Calculated properties

formula & space group & case & functional & inserted K per f.u. \\
\hline
TiOF$_2$ (titanium oxyfluoride) & P6mm, No. 183 & element: K & the filling of voids (a learned potential's choice of filling) & 0.33 \\